Calculated properties

Within r2SCAN+rVV10 on rev-vdW-DF2 geometries, an ordered monolayer of the thiol C10H5F17S (R-SH → RS* + H*, R = 1H,1H,2H,2H-perfluorodecyl, H* on a surface anion) on bare tetragonal SrTiO3(001), TiO2-ended (3.3 molecules/nm², 1 per cell) (remark: this kind of calculation missed its lab check; such changes were mostly too negative) is found to have a coating-induced work function change Δφ from the vacuum level shift under flat-band conditions of 1.36 eV. An ordered monolayer of the alcohol C4H10O (R-OH → RO* + ½ H2, R = butyl) on clean Ir(111) (5.24 molecules/nm², 1 per cell) was studied in BEEF-vdW on rev-vdW-DF2 geometries (remark: this kind of calculation missed its lab check; such changes were mostly too negative), where its coating-induced work function change equals -1.11 eV.